Calculated properties

[Boltzmann equation in the hybrid HSE06] Sr2GaTaO6 (I4/m), temperature: 300: mean lattice thermal conductivity at 300 K by the Boltzmann equation in HSE06 = 4.05 W/(m K), lattice thermal conductivity in its worst direction at 300 K by the Boltzmann equation in HSE06 = 3.75 W/(m K), ratio of the best direction's lattice thermal conductivity to the worst's at 300 K by the Boltzmann equation in HSE06 = 1.24, mean width of the phonons, as a share of their frequency, at 300 K by the Boltzmann equation in HSE06 = 3.36 %, share of the lattice thermal conductivity that is tunnelling between modes at 300 K by the Boltzmann equation in HSE06 = 13.94 %
[phonons alone in PBEsol, at 300 K] IrScSi (No. 62): mean free path of electrons at 300 K = 5.8 nm
[r2SCAN+rVV10] In₂AgAsTe₂ (No. 119): lattice thermal conductivity along a at 300 K by the Boltzmann equation in r2SCAN = 2.31 W/(m K), lattice thermal conductivity along b at 300 K by the Boltzmann equation in r2SCAN = 2.31 W/(m K), lattice thermal conductivity along c at 300 K by the Boltzmann equation in r2SCAN = 1.28 W/(m K), free path beyond which half of the heat is carried at 300 K by the Boltzmann equation in r2SCAN = 19.4 nm, mean lattice thermal conductivity with one isotope of each element at 300 K by the Boltzmann equation in r2SCAN = 1.97 W/(m K), share of the heat-carrying phonons' scattering that is by four-phonon collisions at 300 K by the Boltzmann equation in r2SCAN = 29.0 %
[r²SCAN] Ta₇RaO₉ (No. 123): formation energy = -2.47 eV per atom
[HSE06] BaGe2O5 (Cmce): net magnetic moment = 0.00 μB per atom
[r²SCAN] Ga₇Cu₂Ru (No. 128): volume = 15.3 Å³ per atom
[r²SCAN] Y₅Ge₃ (No. 193): bulk modulus = 74 GPa
[r²SCAN] La₃B₂N₃ (No. 10) (remark: without scattering by electrons; metallic, and in good metals electrons carry most of the heat; the lattice part leaves out scattering by electrons, so may be too high): lattice thermal conductivity along a at 300 K by the Boltzmann equation in r2SCAN = 4.73 W/(m K), lattice thermal conductivity along b at 300 K by the Boltzmann equation in r2SCAN = 5.44 W/(m K), lattice thermal conductivity along c at 300 K by the Boltzmann equation in r2SCAN = 4.56 W/(m K), mean lattice thermal conductivity with one isotope of each element at 300 K by the Boltzmann equation in r2SCAN = 4.89 W/(m K), lattice thermal conductivity in its best direction at 300 K by the Boltzmann equation in r2SCAN = 5.44 W/(m K)
[r²SCAN] Ga₄Co₅Fe (No. 166): formation energy = -0.20 eV per atom
[HSE06] TaCuS₃ (No. 62), temperature: 300: lattice thermal conductivity along c at 300 K by the Boltzmann equation in HSE06 = 3.61 W/(m K)
[Boltzmann equation in r2SCAN+rVV10] SnCdCu₂SeS₃ (No. 8): share of the lattice thermal conductivity that is tunnelling between modes at 300 K by the Boltzmann equation in r2SCAN = 2.00 %, ratio of the best direction's lattice thermal conductivity to the worst's at 300 K by the Boltzmann equation in r2SCAN = 1.29, lattice thermal conductivity in its worst direction at 300 K by the Boltzmann equation in r2SCAN = 4.39 W/(m K), mean width of the phonons, as a share of their frequency, in r2SCAN with dispersion forces at 300 K = 3.0 %, mean lattice thermal conductivity at 300 K by the Boltzmann equation in r2SCAN = 4.99 W/(m K)
[phonons alone in r2SCAN, at 300 K] rock-salt TiN (Fm-3m): mean free path of electrons at 300 K = 3.8 nm, phonon-limited resistivity at 300 K = 16.48 μΩ cm [experiment: resistivity = 21.7 μΩ cm (fcc, 293 K)]